Computed values

reaction MoH2(EtCp)2(g) + 7 N2H4(g) → Mo(s) + 14 HCN(g) + 17 H2(g)
functional: ωB97M-V with measured sublimation enthalpies
remark: this method missed its lab check
ΔH_298K for the reaction: 12.34 eV

the reaction 3 Rh(CH2CHCH2)3(g) + 4 SiH3CH3(g) → Rh3Si4(s) + 31/3 CH3CHCH2(g) + 7/2 H2(g)
functional: ωB97M-V with measured sublimation enthalpies and rev-vdW-DF2's formation energy of the solid
remark: this method missed its lab check
ΔH_298K for the reaction: -10.33 eV